First-principles data

Compound & Symmetry & Case & Functional & Isotropic ¹¹B hyperfine coupling a [MHz] & Axial ¹¹B hyperfine coupling b (A∥ = a + 2b) [MHz] & Quadrupole coupling eQVzz/h of ¹¹B [MHz] & Net spin on the atom (in its Voronoi cell) [electrons] \\
\hline
h-BN & P63/mmc & C on N's site next to a vacancy of N, at the measured lattice, charge +1, spin 1/2, about Cs symmetry, nucleus: B with 2 N at 1.43 to 1.44 Å and 1 C at 1.51 Å, 1.51 Å from the atom with the most spin & PBEsol on HSE06 geometries & -15.1 & -1.50 & 3.90 & 0.024 \\